First-principles data

HSE06 hybrid DFT predicts that hexagonal lithium chloride (10-10) [P6₃mc] (10.2 Å film) has an electron affinity of 1.44 eV.
r2SCAN meta-GGA gives the (100) facet of orthorhombic Cu₃Sn intermetallic [Pmmn] (8.7 Å film) a work function of 4.66 eV.
DFT (PBE) predicts that rock-salt lithium hydride has a lattice constant a of 4.025 Å. In experiments on it, a = 4.08 Å (NaCl type, 298 K).
MACE-MPA-0 (machine-learned potential) gives HfTiSi4 [Amm2] a shear modulus (Hill average) of 108.1 GPa and a Young's modulus (Hill average) of 261.6 GPa.
DFT (PBE) gives a Ca substitutional on Na (site 4 of 6) in monoclinic sodium tungsten nitride Na₃WN₃ [Cc] (1 in 12) a substitution energy of -1.04 eV.
r2SCAN meta-GGA gives tetragonal ordered PbSe₀.₅Te₀.₅ (110) [P4mm] (9.5 Å film) a surface energy of 0.23 J/m².
DFT-LDA gives a Mn substitutional on vanadium in trigonal iron vanadium nitride Fe₂VN₃ [P3m1] (1 in 4) (remark: doubtful) a net spin moment of the cell of 1.17 μB.
DFT (PBEsol) gives a Ga substitutional on Si (next to 1 Ge, 4 Si and 5 W) in monoclinic W₃Ge₂Si₄ [C2/m] (6.25% Ga) a lattice constant a of 12.15 Å, a lattice constant b of 4.579 Å, a lattice constant c of 4.593 Å, a mean distance from the doped site to its 10 nearest neighbours of 2.661 Å and a change in volume per atom of 0.422 %.
r2SCAN meta-GGA predicts that a neutral Ga antisite on the Sc site in rhombohedral scandium indium gallium oxide ScInGa₂O₆ [R3] (40-atom cell) has a calculated widest gap near the Fermi level of 3.203 eV and a calculated gap between filled and empty levels of 3.203 eV.
MS2 gives CaAgAs [P-62m] (remark: doubtful: it includes the strain energy of another functional's geometry) an energy of formation of -0.80 eV per atom.
HSE06@PBE predicts that W2Se3Te [C2/m] has a calculated band gap of 1.26 eV.
DFT (PBE) predicts that tetragonal ordered Hf₀.₅Zr₀.₅N (110) [P4/mmm] (9.1 Å film) has a density of states within about 0.2 eV of the Fermi level of 0.433 states/eV per atom.
LDA (VWN) predicts that orthorhombic titanium monosilicide (010) [Cmmm] (4.1 Å film) has a calculated band gap of 0.00 eV. As measured, bulk TiSi (Pnma) has a band gap of 0 eV (metallic, no gap).
vdW-DF2 gives monoclinic magnesium zinc oxide Mg₅ZnO₆ (100) [C2/m] (19.0 Å film) an ionization potential of 5.23 eV.
r2SCAN meta-GGA gives a neutral Ti vacancy (8-fold site) in Ti5Ge3 [P63/mcm] (32-atom cell, Ge-rich) a defect formation energy of 1.21 eV.
DFT (PBEsol) predicts that a Br substitutional on S in a sheet of tantalum disulfide (under +1% of biaxial strain in its plane, 1 in 24) (remark: doubtful) has a work function of 5.80 eV.
DFT (PBEsol) predicts that orthorhombic TlZn intermetallic [Amm2] has a density of states within about 0.4 eV of the Fermi level of 0.380 states/eV per atom, a Drude plasma energy (mean over directions) of 8.565 eV and a resistivity times mean free path, ρλ (mean over directions) of 9.118 10⁻¹⁶ Ω m².
DFT-LDA gives a sheet of monoclinic hafnium niobium sulfide HfNbS₄ [P2/m] (4 layers) (remark: doubtful) a density of states within about 0.2 eV of the Fermi level of 0.406 states/eV per atom.
DFT-LDA gives a Ni substitutional on Rh in cubic Ru₃RhAl₄ intermetallic [Im-3m] (1 in 4) a density of states within about 0.4 eV of the Fermi level of 0.626 states/eV per atom.
DFT (PBEsol) predicts that a Bi substitutional on Te in tetragonal ordered PbTe₀.₅S₀.₅ [P4/mmm] (1 in 8) has a substitution energy of 1.40 eV.
DFT (PBE) predicts that rhombohedral ordered CoSi₀.₂₅Ge₀.₇₅ [R3] has a lattice constant a of 6.505 Å and a lattice constant c of 7.894 Å.
DFT (PBE) predicts that a Ta substitutional on W in cubic double perovskite barium magnesium tungstate (1 in 4) has a substitution energy of -0.18 eV.
r2SCAN meta-GGA predicts that the (10-10) surface of TiAl [P-3m1] (7.7 Å film) (remark: doubtful: it includes the strain energy of another functional's geometry) has a surface energy of 1.61 J/m².
PBE+D3(BJ) gives a sheet of trigonal ZrSSe [P3m1] (1 layer) an electron affinity of 5.18 eV.
DFT (PBEsol) predicts that a (10-10) film of sodium bismuthide (about 9 Å thick, with Li for the outermost Na) has a mean distance to the nearest neighbour of 2.868 Å, a height between the outermost atoms of 6.391 Å and a distance from a replaced site to the nearest atom of the rest of the film of 2.646 Å.
PET-MAD-S 1.6 (machine-learned potential) gives In3Ga3SbAs5 [Cm] an energy of formation of -0.36 eV per atom.
DFT-LDA predicts that the (11-20) surface of hcp Y [P63/mmc] (3.6 Å film) (remark: doubtful: it includes the strain energy of another functional's geometry) has a surface energy of 1.29 J/m².
HSE06@PBE predicts that monoclinic indium gallium selenide In₅GaSe₆ [Cm] has a calculated band gap of 1.07 eV.
DFT-LDA gives a sheet of rhombohedral ZIS (1 layer) (remark: doubtful) a work function of 6.73 eV.
HSE06 hybrid DFT predicts that GeSi9 [R3m] has a calculated widest gap near the Fermi level of 1.113 eV and a calculated gap between filled and empty levels of 1.113 eV.
DFT (PBEsol) predicts that a neutral interstitial O atom in cubic ordered Sc₀.₇₅Al₀.₂₅N [Pm-3m] (32-atom cell) (remark: doubtful: the moment doesn't fit the electron count, so bands are partly filled on this k-mesh) has a calculated widest gap near the Fermi level of 0.348 eV and a calculated gap between filled and empty levels of 0.000 eV.
DFT (PBEsol) predicts that Ir2Zn11 [I-43m] has an energy of formation of -0.19 eV per atom.